Calculated properties

amorphous ternary oxide containing indium and zinc in a mole ratio of 1 to 2, O atom (bonded to 1 In and 3 Zn; 3.77 Å from the defect) at an O vacancy (charge 0; the missing O was bonded to 2 In and 2 Zn; nearest metals In at 1.8 Å, Zn at 1.8 Å, Zn at 2.5 Å, In at 2.7 Å and Zn at 3.1 Å) by r²SCAN (remark: such values missed their lab check; a learned potential made the glass) => ¹⁷O QCC (C_Q) -0.99 MHz, quadrupolar asymmetry parameter η$_{Q}$ 0.35
Sn replacing Ti at the (131) twin boundary in C54-phase TiSi$_{2}$, substituting on the most compressed Ti site, one solute atom per 0.73 nm², with a the shortest axis and c the longest by r²SCAN (remark: not checked against measurements) => segregation energy relative to a substitutional site in bulk TiSi$_{2}$ (negative = favorable segregation) 0.57 eV
α-Al$_{2}$O$_{3}$ (R-3c), hafnium substituting for aluminum adjacent to the hydrogen interstitial, net spin 0 μB at charge +2 and 1 μB at charge +1, in a metastable form at charge +1 by HISS (remark: one charge is never the lowest (negative U); the pair isn't bound at some charges; such values missed their lab check) => emission linewidth at 0 K for electron capture by the +2 charge state 0.74 eV, free-to-bound emission linewidth at 0 K (hole capture in charge state +1) 0.72 eV
β-phase Ga$_{2}$O$_{3}$(010) surface after hydroxylation, with areal densities of 5.8 nm⁻² for terminal OH and 5.8 nm⁻² for bridging OH, reaction O-GaEt2* + OH → O-GaEt(OH)* + Et (ligand's substitution by a radical; following O-H* + GaEt3 → O-GaEt2* + C2H6; the grafted Ga is bonded to one O and one OH of the surface), 1.37 nm² cell by r²SCAN+rVV10 => Ga-O bond length of the newly formed bond in the product 1.84 angstrom